Calculated properties

1. monoclinic ordered Cd₀.₇₅Zn₀.₂₅Se₀.₇₅S₀.₂₅ (space group Pm): revTPSS (remark: doubtful: it includes the strain energy of another functional's geometry) enthalpy of mixing ΔH_mix from the Pmm2 end members Cd₃ZnSe₄ and Cd₃ZnS₄ 2.036 meV atom⁻¹
2. Cd3ZnSe2S2 (space group Pmm2): revTPSS (remark: doubtful: it includes the strain energy of another functional's geometry) enthalpy of mixing ΔH_mix from the Pmm2 end members Cd₃ZnSe₄ and Cd₃ZnS₄ 7.401 meV atom⁻¹